Simulation summary

Q: What does r2SCAN give for V3O [#11]?
A: The net magnetic moment μ is 0.0 Bohr magnetons per atom.

Task: estimate the r2SCAN+rVV10 result for HfSn2S6 [#162].
Answer: K0 34 GPa

Task: estimate the r2SCAN result for Cd2BeO3 [#63].
Answer: volume 12 Å³/atom

Task: estimate the PBEsol result for Zr10InGa3C6Sb [P3m1].
Answer: shear modulus G 87 GPa and Young's modulus E 216 GPa